Compound & System & Theory & Remark & Result \\
\hline
the gas-phase dissociative electron attachment e⁻ + ZrCl(NH2)3 → ZrCl(NH2)2 + NH2⁻ & - & CCSD(T)//ωB97X-D3(BJ) & not checked against measurements & thermochemical threshold energy at 0 K 3.55 eV \\
body-centered cubic Sr & r2SCAN lattice parameters and atomic positions & HSE & - & product ρλ of resistivity and mean free path (constant mean free path) 21.6 ×10⁻¹⁶ Ω m² \\